Simulation summary

[LDA] GaZn2SbSO5 in P1, No. 1 (remark: doubtful: it includes the strain energy of another functional's geometry): formation energy per atom = -1.5 eV/atom
[r2SCAN] TaTiWMo in F-43m: formation energy per atom = 0.0 eV/atom
[LDA] HgSc4As4Se in R3m, No. 160 (remark: doubtful: it includes the strain energy of another functional's geometry): formation energy per atom = -0.7 eV/atom
[PET-OMAD-S (machine-learned potential)] AgTaCu2 in P-6m2, No. 187: formation energy per atom = 0.2 eV/atom
[r2SCAN] TaPt5 in C2/m, No. 12: formation energy per atom = -0.6 eV/atom
[LDA] ScZrNi4Ga2 in P-6m2, No. 187: formation energy per atom = -0.6 eV/atom
[HSE06] MoRu3Si2 in P4/mmm, No. 123 (remark: doubtful: it includes the strain energy of another functional's geometry): formation energy per atom = -0.6 eV/atom
[r2SCAN] Ga6PAs5 in P3m1: formation energy per atom = -0.5 eV/atom